| Formula | Space group | Theory | Result |
|---|---|---|---|
| Sc$_{4}$AsSe$_{3}$ | Cmmm | r²SCAN | position of the reflectivity dip 570 nm; dip reflectivity R$_{dip}$ 13 % |
| Sc2Zr3Rh2 | C2/m | r²SCAN | reflectance (λ = 450 nm) 47 %; reflectance (λ = 550 nm) 55 %; reflectance (λ = 633 nm) 56 %; reflectance (λ = 650 nm) 56 % |
| Hf$_{3}$Pd$_{2}$In$_{3}$ | P$\bar{6}$2m | r²SCAN | compression modulus 125 GPa |
| Sc$_{5}$HfP$_{6}$ | C2/m | r²SCAN | partial DOS of Sc 3d states at E$_{F}$ per eV and Sc atom 0.23; partial DOS of Hf 5d states at E$_{F}$ per eV and Hf atom 0.31; partial DOS of P 3p states at E$_{F}$ per eV and P atom 0.065 |